Calculated properties

BaMgAgSn2 intermetallic (No. 119)
functional: r2SCAN
N(EF) with SOC: 0.25 per eV per atom

gadolinium rhenium boride Gd2Re3B6 (No. 15)
functional: r2SCAN
N(EF) with SOC: 0.37 per eV per atom

Ba5Sn3 intermetallic (No. 140)
functional: r2SCAN
N(EF) with SOC: 0.22 per eV per atom

Rh7Ir2 intermetallic (No. 162)
functional: r2SCAN
N(EF) with SOC: 1.07 per eV per atom
cohesive energy Ec including the spin-orbit interaction: 5.53 eV/atom